According to r2SCAN+rVV10, chlorine trifluoride oxide (space group #11) has a theoretical least direct gap of 4.50 eV.